RPBE-D3//r2SCAN+rVV10 predicts that RuCpEt(CO)2 adsorbed on α-cristobalite SiO2(101) with 4.9 single silanols per nm² (coverage 0.61 per nm², intact) (remark: the same calculation in r2SCAN+rVV10 missed its lab check) has a binding energy to the surface (negative if bound) of -0.70 eV.